Task: estimate the r2SCAN on HSE06 geometries result for S on Si's site next to interstitial Ni in diamond cubic Si in Fd-3m (charge +1, spin 1/2, about C1 symmetry, nucleus: Ni with 1 S at 2.22 Å and 5 Si at 2.28 to 2.57 Å, part of the defect and with the most spin) (remark: transition-metal guests' couplings missed their lab check; much of the isotropic part may be the PAW potential's error; the orbital term is left out, and may be large).
Answer: ⁶¹Ni isotropic hyperfine coupling constant a_iso -135 MHz

Q: What does r2SCAN with a full core hole give for an O atom (neighbours Zn at 1.92 Å (which has 4 O), In at 2.07 Å (5 O), In at 2.10 Å (6 O), In at 2.42 Å (6 O); 1.86 Å from the defect) at an O vacancy (charge +2; the missing O was bonded to 3 In and 1 Zn; nearest metals Zn at 1.9 Å, In at 2.3 Å, In at 2.6 Å, In at 2.7 Å and In at 3.2 Å) in amorphous ternary oxide containing indium and zinc in a mole ratio of 2 to 1 (remark: such values missed their lab check; a learned potential made the glass)?
A: The O K-edge XAS onset shift vs. the same atom in the defect-free structure is 0.49 eV and the O K-edge absorption centroid shift relative to the same atom without the defect is 0.09 eV.

Q: What does HSE06 give for O on As's site in zinc-blende GaAs in F-43m (net spin 1 μB at charge 0 and 0 μB at charge -1) (remark: one charge is never the lowest (negative U); such values missed their lab check)?
A: The reorganisation energy λ for q = -1, starting at the q = 0 equilibrium geometry is 0.52 eV.

Q: What does ωB97X-D3(BJ) give for the reactant complex of the gas-phase ligand exchange NiCp(NO) + Al(CH3)3 → Ni(CH3)(NO) + Al(CH3)2Cp (singlet) (remark: spin-contaminated)?
A: The r(Ni–C) of the scissile bond is 2.13 Å, the Ni-C Mayer bond order (bond broken by the reaction) is 1.84, the r(Al–C) of the scissile bond is 1.96 Å, the Al-C Mayer bond order (bond broken by the reaction) is 1.07, the separation of the nickel and carbon atoms between which the reaction forms a bond is 3.54 Å and the Mayer bond order of the Ni–C bond formed in the reaction is 0.00.

Task: estimate the r2SCAN with semicore states result for a Ga atom (bonded to 4 O at 1.84 to 1.89 Å) (the highest in coupling of 3 such) in amorphous ternary oxide containing indium and gallium in a mole ratio of 1 to 5 (pristine, quenched model 3) (remark: such values missed their lab check; a learned potential made the glass).
Answer: ⁷¹Ga NMR quadrupolar coupling parameter C_Q 14.2 MHz

Q: What does HISS give for the Pd_Ga defect in CuAu-I ordered In₀.₅Ga₀.₅As (total magnetic moment 0 μB for q = +1 and 1 μB for q = 0) (remark: such values missed their lab check)?
A: The reorganisation energy λ for q = +1, starting at the q = 0 equilibrium geometry is 0.06 eV, the Huang–Rhys factor in charge state +1, starting from the geometry of charge state 0 is 3.7, the effective phonon frequency ħΩ for charge state +1 in the +1/0 configuration coordinate diagram is 14 meV, the reorganisation energy λ for q = 0, starting at the q = +1 equilibrium geometry is 0.07 eV, the Huang–Rhys factor in charge state 0, starting from the geometry of charge state +1 is 4.0 and the effective phonon frequency ħΩ for charge state 0 in the +1/0 configuration coordinate diagram is 15 meV.

Q: What does HISS give for host Si-O bond close to the interface of an amorphous Al₂O₃ film on amorphous SiO₂ (0.4 Å into the amorphous Al2O3 from interface 1, total charge 0, reaction: Si-O + H2O → Si-OH + H-O) (remark: one path at one site in one model; the molecule starts bonded to another atom; not checked against measurements)?
A: The relative energy of the initial state (zero: separated neutral site and H₂O gas molecule) is -0.66 eV.

Task: estimate the LAK + Landauer transport result for Zn at the Σ9 (114)[1-10] symmetric tilt grain boundary in fcc Ir (substituting for Ir, 0.8 solute atoms per nm²) (remark: the same calculation in r2SCAN missed its lab check on pure metals' clean boundaries; a lower structure may exist; may not be converged).
Answer: impurity-induced excess boundary resistance (resistance × area) 0.031 fΩ m², specific resistance (resistance × area) 0.601 fΩ m², ⟨R⟩, average electron reflection probability 54.7 % and conductance per area from the Landauer formula 0.9112 ×10¹⁵ S/m²